Simulation summary

r2SCAN+rVV10 predicts that hexagonal MoV2S6 [P63/mcm] has an atomic volume of 17.4 Å3/atom.
r2SCAN+U predicts that monoclinic Sc2FeCu2O6 [P2/m] has an atomic volume of 11.9 Å3/atom.
DFT (r2SCAN) gives orthorhombic ordered LuFe2Ge0.5Si0.5C [Amm2] an atomic volume of 13.4 Å3/atom.
DFT (r2SCAN) predicts that monoclinic ZnGeF4 [P21/c] has an atomic volume of 14.4 Å3/atom.
DFT (r2SCAN) gives monoclinic ZrGa2O5 [P2/c] an atomic volume of 10.1 Å3/atom.
DFT (r2SCAN) gives triclinic TaGa2O5 [P1] an atomic volume of 11.6 Å3/atom.
DFT (r2SCAN) predicts that triclinic VTaS6 [P-1] has an atomic volume of 19.0 Å3/atom.
r2SCAN+rVV10 predicts that MnFeSe2I [P-1] has an atomic volume of 24.6 Å3/atom.